First-principles data

Cs2CdSeS in Ima2
functional: MACE-MPA-0 (machine-learned potential)
ΔHf: -1.0 eV per atom

Mg₅O₆Ta in C2/m
functional: DFT (LDA)
remark: doubtful: a missing or small moment may come from starting with too little spin, or none
ΔHf: -2.7 eV per atom

CuMo₂Nb in P4/mmm
functional: SOGGA
ΔHf: 0.2 eV per atom

Ba₄S₅Se₃Si₂ in P1
functional: rev-vdW-DF2
remark: doubtful: it includes the strain energy of another functional's geometry
ΔHf: -1.7 eV per atom

AuAgBr6 in P312
functional: DFT-r2SCAN
ΔHf: -0.2 eV per atom

Cd₄SnTe₅ in R-3m
functional: DFT (LDA)
ΔHf: -0.3 eV per atom

Ag2GaAlO4 in P-6m2
functional: vdW-DF-cx
ΔHf: -1.7 eV per atom

AlMo₃NbTi in Amm2
functional: DFT-HSE06
ΔHf: -0.1 eV per atom

C₂GeSn₃ in Imm2
functional: DFT-HSE06
ΔHf: 0.7 eV per atom

Rb2Na2SeTe in P4mm
functional: PET-MAD-S 1.6 (machine-learned potential)
ΔHf: -1.3 eV per atom

O₄SbSc in P2/c
functional: DFT (LDA)
remark: doubtful: it includes the strain energy of another functional's geometry
ΔHf: -2.7 eV per atom

Lu₂S₃ in Pnma
functional: HSE06+D3(BJ)
ΔHf: -2.5 eV per atom

CdSTe₄Zn₄ in I-4
functional: DFT-PBEsol
ΔHf: -0.5 eV per atom

Hg3ZnSeTe3 in R3m
functional: DFT-PBEsol
ΔHf: -0.2 eV per atom

Mg2Y2ZnAu3 in I4mm
functional: vdW-DF
ΔHf: -0.6 eV per atom

Cd₂GeLaSn in I4mm
functional: r2SCAN-L
ΔHf: -0.4 eV per atom